Computed values

crystal  symmetry  system  method  net spin moment of the cell [μB]  largest spin moment on one atom [μB]
monoclinic RhTaO4  P2/c  Mn_Rh, 1 in 4  OFR2  4.001  3.648